Task: estimate the PBE result for HfZrO4 [Pc, #7].
Answer: Hf–neighbour distance averaged over the 7 closest atoms 2.163 Å